Within HISS, La on Si's site near the interface of SiO2 on Si(001) (model 3) (2.0 Å into the amorphous SiO2 from interface 2, at a site bonded to 4 O, Fermi level at the VBM of Si, against double hcp La and Si) (remark: one site in one model; a hybrid's energy for a metal is a doubtful reference; not checked against measurements) is found to have a formation energy (charge -1) of 0.97 eV.
The reaction O-H* + O-AlCl2* → (O)2AlCl* + HCl (later ligand exchange; following O-H* + AlCl3 → O-AlCl2* + HCl; the grafted Al is bonded to one O and one OH of the surface) on hydroxylated hexagonal-phase La2O3 (0001) (OH coverage = 10.0 nm⁻²) (cell cross-section 1.20 nm² parallel to the surface) was studied in r2SCAN+rVV10 (remark: the initial surface has a lower form), where its zero-point correction to the reaction energy (to the separated products) equals -0.14 eV.
Within PBEsol ΔSCF on r2SCAN+rVV10 geometries, an N atom (in C12H31MoN4; bonded to 2 C and Mo; accepting an H bond from O) of reacted Mo(NtBu)2(NMe2)2 (turned into C12H31MoN4 (with H from the slab, on O)) on amorphous Al2O3 with a surface OH density of 7.2 nm⁻² (areal coverage of 0.45 per square nanometer) (remark: not checked against measurements; one small patch, and a learned potential made the glass; the surface is metastable, as it has a lower form; other products may be lower) is found to have a core-level N 1s binding-energy shift (relative to N bonded to 2 C and Mo in gaseous Mo(NtBu)2(NMe2)2) of 0.29 eV.
a shorted capacitor of polar (Pca21) Hf0.5Zr0.5O2 (001) on Ti-ended TiN(111) and under Ta-ended TaN(111) (8 cation planes thick, ordered alloy, rock-salt TiN and rock-salt TaN strained to fit the film, abrupt single-domain model, polarization counted from cubic fluorite, polarized toward the top interface) was studied in HSE06 band edges on the r2SCAN+rVV10 line-up (remark: this method missed its lab check), where its electron barrier (interface that the polarization points away from) equals 1.44 eV, its electron barrier (interface that the polarization points toward) equals 2.22 eV, its hole barrier (interface that the polarization points away from) equals 4.34 eV and its hole barrier (interface that the polarization points toward) equals 3.56 eV.